{"formula": "bare monoclinic HfO2(-111)", "case": "C atom (bonded to 3 H and C; one of 3 alike) of intact adsorbed dicobalt hexacarbonyl tert-butylacetylene, coverage 0.76 per nm²", "xc": "PBEsol ΔSCF on r2SCAN+rVV10 geometries", "remark": "not checked against measurements; at best metastable, as a reacted form is lower", "core-level C 1s binding-energy shift (relative to C bonded to 3 H and C in gaseous CCTBA) [eV]": -1.02}
{"formula": "α-cristobalite SiO2 (101) with silanol number α_OH = 4.9 nm⁻² (single silanols)", "case": "C atom (in C4H12NO3Si; bonded to 3 H and O) of the adsorbed product of the step O-SiMe2(NMe2)* + O3 → O-SiMe(NMe2)(OOOMe)* (earlier: SiMe2(NMe2)2 binds at O-H and loses NMe2 as HNMe2), coverage = 0.61/nm2", "xc": "PBEsol ΔSCF on r2SCAN+rVV10 geometries", "remark": "not checked against measurements; the product may have lower forms", "core-level C 1s binding-energy shift (relative to C bonded to 3 H and Si in gaseous SiMe2(NMe2)2) [eV]": 1.85}
{"formula": "hydroxyl-covered monoclinic ZrO2(-111) with a bridging OH density of 4.5 × 10¹⁴ cm⁻²", "case": "C atom (bonded to 3 H and N; one of 2 alike) of intact adsorbed HNMe2, coverage = 0.75/nm2", "xc": "HSE06 ΔSCF on r2SCAN+rVV10 geometries", "remark": "not checked against measurements", "core-level C 1s binding-energy shift (relative to C bonded to 3 H and N in gaseous HNMe2) [eV]": -0.74}
{"formula": "β-Si3N4 (0001) facet functionalized with NH2 at 6.0/nm² and NH at 6.0/nm²", "case": "C atom (in a molecule with no bond to the surface; bonded to 3 H and N; one of 6 alike) of intact adsorbed HfCp(NMe2)3, coverage = 0.67/nm2", "xc": "PBEsol ΔSCF on r2SCAN+rVV10 geometries", "remark": "not checked against measurements", "core-level C 1s binding-energy shift (relative to C bonded to 3 H and N in gaseous HfCp(NMe2)3) [eV]": -0.59}